Calculated properties

Nb₄Co₄Ga₂BiSb (No. 82) by PBEsol -> formation energy -0.3 eV per atom